Computed values

Task: estimate the HSE06 hybrid DFT result for Lu3TaV7SiO24 (P1) (remark: the magnetic order is undecided).
Answer: total magnetic moment per atom 0.08 μ_B/atom

Q: What does r2SCAN meta-GGA give for SnGe9 (P-1)?
A: The total magnetic moment per atom is 0.00 μ_B/atom.